Computed values

## PbAg2C2O6 in P-3
r2SCAN+rVV10 results
CBM effective mass: 1.27 m_0

## Al2 Ga2 N7 Sc3 in R3m, no. 160, +2.4% uniaxial deformation along [11-20]
PBEsol results
remark: doubtful
CBM effective mass: 0.40 m_0

## Ca2ScBiSn2O9 in Cmmm
OFR2 results
CBM effective mass: 0.60 m_0

## CH3N3O2S in P-1, no. 2, +2% uniaxial deformation along [001]
r2SCAN+D3(BJ) results
CBM effective mass: 4.84 m_0

## K4ThSe4 in C2/m
HSE06 results
CBM effective mass: 0.47 m_0

## O4 Pt1 Si2 in P2_1/c, no. 14
r2SCAN+rVV10 results
CBM effective mass: 0.67 m_0

## In1 O7 Sc1 Si2 in Imma, no. 74, (001) biaxial strain, ε = -3%
r2SCAN results
CBM effective mass: 0.57 m_0

## C3H12TlN in R3m, no. 160, under 3 GPa pressure
rVV10 results
remark: doubtful
CBM effective mass: 2.44 m_0

## Cl1 I1 Mg4 P2 in R-3m, no. 166
r2SCAN results
CBM effective mass: 0.33 m_0

## PbZrO3 (PZO) in P4mm, no. 99
LDA results
CBM effective mass: 0.31 m_0

## InBr3 (indium(III) bromide), sheet
HSE06 results
CBM effective mass: 0.61 m_0

## C3NH5Cl, sheet
mBEEF results
CBM effective mass: 6.20 m_0

## Cd1 Cu2 Se4 Si1 in I-42m, no. 121
PBEsol results
CBM effective mass: 0.05 m_0

## C5 Cl3 Mn1 O5 Sn1 in P2_1/c, no. 14
rVV10 results
CBM effective mass: 1.79 m_0

## Cl4 Li1 Lu1 in I4_1/a, no. 88
PBEsol results
CBM effective mass: 1.62 m_0

## Zn2LaBiO6 in R-3, +1.8% shear strain between [11-20] and [1-100]
N12 results
CBM effective mass: 0.52 m_0